{"compound": "HfZrO4", "space_group": "Pc, No. 7", "system": "H interstitial next to a native O interstitial, polar orthorhombic phase, Hf and Zr in alternate (001) planes, charge -1, at a 3-fold site of O, C1 symmetry, local vibrational mode: the 2nd highest of 3 found about its light atoms, a bend or wag of H across its bond to O", "method": "PBEsol at r2SCAN's lattice", "remark": "further local modes may be missing", "harmonic wavenumber [cm-1]": 1103}
{"compound": "InGaZnO4 in a low-density amorphous state at 4.75 g/cm³", "system": "interstitial H (charge 0; as H on metal; nearest metals In at 2.3 Å, In at 2.5 Å, In at 2.6 Å, Ga at 2.7 Å and In at 2.8 Å)", "method": "HSE06 on r2SCAN geometries", "remark": "not checked against measurements; a learned potential made the glass; the structure isn't a minimum in HSE06; this form is never the stable one in HSE06", "standard deviation of the whole ESR pattern from In, Ga and H hyperfine splittings [mT]": 34.5, "standard deviation of the whole ESR pattern from In, Ga and H hyperfine splittings (without the nucleus that adds most) [mT]": 27.3, "participation ratio of the spin (as a share of a cell of about 170 atoms)": 0.023}
{"compound": "Cu(111) (clean surface)", "system": "ordered monolayer of the thiol C18H38S (R-SH → RS* + ½ H2, R = octadecyl), 5.21 molecules per nm², 2 per cell", "method": "optB88-vdW on rev-vdW-DF2 geometries", "remark": "not checked against measurements; noisy by about 0.05 eV", "work function of the uncoated surface [eV]": 5.11}
{"compound": "anatase cell of 8 TiO2 units in which gallium replaces 4 of the titanium atoms and 2 oxygen atoms are missing", "system": "lowest arrangement found, stress-free, space group P1, the ideal anatase cell's axes a ≤ b", "method": "DFT (PBEsol)", "remark": "the same calculation in r2SCAN+rVV10 missed its lab check; the anatase cell is probably only metastable; the anatase cell is partly reconstructed", "soft-mode frequency along a [cm-1]": 241, "soft-mode frequency along b [cm-1]": 190, "soft-mode frequency along c [cm-1]": 364, "soft-mode share of the ionic permittivity along a": 0.11, "soft-mode share of the ionic permittivity along b": 0.12, "soft-mode share of the ionic permittivity along c": 0.13}
{"compound": "diamond cubic Si", "space_group": "Fd-3m, No. 227", "system": "substitutional Fe, charge 0, spin 2, about Cs symmetry, nucleus: Si with 4 Si at 2.33 to 2.36 Å, 3.9 Å from the atom with the most spin, mean of 2 alike", "method": "PBEsol on HSE06 geometries", "remark": "not a gapped ground state in this method; the isotropic part lacks core polarization", "isotropic ²⁹Si hyperfine coupling a [MHz]": -5.03, "axial ²⁹Si hyperfine coupling b (A∥ = a + 2b) [MHz]": -1.12}
{"compound": "GaN", "space_group": "P63mc", "system": "Frank–Shockley partial, Burgers vector 1/6⟨2-203⟩, line along ⟨11-20⟩, fault plane (0001), core structure: 5/7 ring, with every atom fourfold, dipole array with cores 16 Å apart", "method": "r2SCAN meta-GGA", "remark": "not checked against measurements", "shortest Ga-N bond (at the Ga core) [Å]": 1.85, "longest Ga-N bond (at the Ga core) [Å]": 2.20, "Ga-Ga bond length (at the Ga core) [Å]": 2.28}
{"compound": "β-Si3N4", "system": "Pt interstitial, charge +1, spin 1/2, about Ci symmetry, nucleus: Si with 4 N at 1.71 to 1.77 Å, 2.8 Å from the atom with the most spin, mean of 2 alike", "method": "PBEsol on HSE06 geometries", "remark": "the isotropic part lacks core polarization", "isotropic ²⁹Si hyperfine coupling a [MHz]": 4.15, "axial ²⁹Si hyperfine coupling b (A∥ = a + 2b) [MHz]": -0.46}
{"compound": "amorphous In-Zn oxide (In:Zn = 1:2)", "system": "O atom (neighbours Zn at 1.96 Å (which has 4 O), Zn at 1.99 Å (4 O), In at 2.20 Å (5 O), In at 2.26 Å (6 O)), defect-free, quenched sample 2", "method": "r2SCAN ΔSCF", "remark": "not checked against measurements; a learned potential made the glass", "core-level O 1s binding-energy shift (relative to its element's mean in the defect-free film) [eV]": 0.18}
{"compound": "rhombohedral LaAlO3", "system": "N dopant on an O site, in its lowest form at each charge", "method": "r2SCAN meta-GGA", "remark": "rough, as the host's stress is far from linear; not checked against measurements", "lowest principal value of the elastic dipole (positive if it expands the crystal) (charge -1, Fermi level at the valence band top) [eV]": 2.0, "middle principal value of the elastic dipole (positive if it expands the crystal) (charge -1, Fermi level at the valence band top) [eV]": 2.5, "highest principal value of the elastic dipole (positive if it expands the crystal) (charge -1, Fermi level at the valence band top) [eV]": 6.4}
{"compound": "atomic Cl adsorbed on Ge(100)-(2×1), with one H on each dimer atom", "system": "coverage 0.78 per nm²", "method": "r2SCAN+rVV10", "remark": "not checked against measurements; a self-trapped state could be lower; the gap nearly closes, so it's sensitive to the cell and method", "adsorption energy (negative if bound) [eV]": -1.76, "adsorption energy (against half a free Cl2 molecule) [eV]": -0.45}
{"compound": "isolated neutral Cl–Sc atom pair", "system": "lowest electronic state found, classical scattering by the repulsive part of the potential, by centre-of-mass energy", "method": "scalar-relativistic ωB97M-V", "remark": "not checked against measurements", "momentum-transfer cross section (at 100 eV) [Å²]": 3.41, "momentum-transfer cross section (at 300 eV) [Å²]": 1.98, "momentum-transfer cross section (at 1000 eV) [Å²]": 0.911, "momentum-transfer cross section (at 3000 eV) [Å²]": 0.399}
{"compound": "gas-phase reaction CH3NH2 → CH3 + NH2", "method": "optB88-vdW//PBE0-D3(BJ)", "reaction enthalpy at 298 K [kJ/mol]": 345.5}
{"compound": "Y11Ni4In9", "space_group": "Cmmm, No. 65", "system": "r2SCAN structure, axes c < a < b", "method": "HSE06 + Boltzmann transport with a constant mean free path", "remark": "not checked against measurements", "transverse orbital magnetoresistance Δρ/ρ (averaged over three axes, with field times mean free path at 100 T nm) [%]": 4.7, "transverse orbital magnetoresistance Δρ/ρ (averaged over three axes, with field times mean free path at 1000 T nm) [%]": 100, "longitudinal orbital magnetoresistance Δρ/ρ (averaged over three axes, with field times mean free path at 100 T nm) [%]": 2.1, "longitudinal orbital magnetoresistance Δρ/ρ (averaged over three axes, with field times mean free path at 1000 T nm) [%]": 24}
{"compound": "SiCl3CH3 on Co/Si-terminated CoSi(100)", "method": "optB88-vdW//rev-vdW-DF2", "remark": "the same calculation in rev-vdW-DF2 missed its lab check; an adsorbed state has a lower form, perhaps behind a barrier", "adsorption energy (negative if bound) [eV]": -0.78, "formation energy (against CH4(g), SiH4(g), HCl(g) and H2(g)) [eV]": -3.23}
{"compound": "the gas-phase ligand exchange AlF3 + BCl3 → AlClF2 + BCl2F", "method": "ωB97X-D3(BJ)", "Al-Cl distance (new bond in the first product) [Å]": 2.06, "Al-Cl Mayer bond order (new bond in the first product)": 1.27, "Hirshfeld charge on the Al in the first product [e]": 0.75, "B-F distance (new bond in the second product) [Å]": 1.32, "B-F Mayer bond order (new bond in the second product)": 1.27, "Hirshfeld charge on the B in the second product [e]": 0.25}
{"compound": "oxidative attack of peracetic acid on the Ge–Si bond of Ge(SiH3)F2–SiH3 (a cluster mimicking SiGe) in aqueous medium", "system": "3 further explicit waters, etchant at 1 mol/L, multistep oxidation", "method": "ωB97M-V/C-PCM//B3LYP-D4", "remark": "this method missed its lab check", "Gibbs energy of the reactant complex relative to the separated reactants (25 °C) [kJ/mol]": 22.2, "Gibbs energy of the first transition state relative to the separated reactants (Si-O forms and H transfer, 25 °C) [kJ/mol]": 57.1, "Gibbs energy of the first intermediate relative to the separated reactants (with the bond whole, 25 °C) [kJ/mol]": 42.8, "Gibbs energy of the second intermediate relative to the separated reactants (with the bond broken and nothing in its place, 25 °C) [kJ/mol]": 43.8, "Gibbs energy of the third transition state relative to the separated reactants (Ge-O forms, O-O breaks and H transfer, 25 °C) [kJ/mol]": 70.8, "Gibbs energy of the product complex relative to the separated reactants (25 °C) [kJ/mol]": -433.1}